Calculated properties

Hf4SnSe10 (C2/m), neutral Se vacancy (site 2 of 5), 30-atom cell, from the pure elements
functional: HSE06+D3(BJ)
remark: doubtful: it includes the strain energy of another functional's geometry
ΔE_f: 2.94 eV

tetragonal TiV₂Sn (P4₂/mmc), neutral Ti vacancy (Vac_Ti), 32 atoms/cell
functional: r²SCAN
electronic DOS in a window of about ±0.4 eV centered on the Fermi energy: 1.213 states/eV per atom

Cu2In3 (P-3m1), Cd substituting for In (11-fold site), 1 in 18
functional: HSE
remark: doubtful: it includes the strain energy of another functional's geometry
energy of substitution: -0.21 eV

Y6Ga2Al (P-62m), (10-10) surface, 13.5 Å film
functional: HSE
computed band-gap energy: 0.00 eV

La2PtAl6Si4 (R-3m), (10-11) surface, 3.6 Å film
functional: r²SCAN
WF: 4.10 eV

tetragonal Y₂ZrSb₃ (I4/mmm)
functional: SOGGA
computed band-gap energy: 0.00 eV

TlSe-type In₀.₅Ga₀.₅Te (I4/mcm), Cd at the In position (Cd_In), 1-in-8 replacement
functional: r2SCAN+SOC
remark: doubtful: it includes the strain energy of another functional's geometry
energy of substitution: 0.64 eV

tetragonal ordered Cs₀.₅K₀.₅InPb (P4mm)
functional: GGA-PBEsol
remark: doubtful
electronic DOS in a window of about ±0.4 eV centered on the Fermi energy: 0.204 states/eV per atom

tetragonal MoCoNi₂ (I4/mmm), (100)-oriented surface, slab thickness = 8.7 Å
functional: mBEEF
electronic DOS in a window of about ±0.2 eV centered on the Fermi energy: 1.108 states/eV per atom

orthorhombic MgFeAlO₄ (Imma), neutral Fe on the Mg site (Fe_Mg), 28 atoms/cell
functional: HSE
remark: doubtful
computed widest DOS gap near the Fermi level E_F: 1.177 eV

tetragonal CaAuCuGe₂ (I4̄m2), neutral Cu vacancy (V_Cu), 25 atoms/cell
functional: r2SCAN-L
electronic DOS in a window of about ±0.4 eV centered on the Fermi energy: 0.359 states/eV per atom

hexagonal La₃FeAl₃Si₂ (P6̄2m), (101̄0)-oriented surface, slab thickness = 6.1 Å
functional: PBEsol+SOC
net magnetic moment μ: 0.21 Bohr magnetons per atom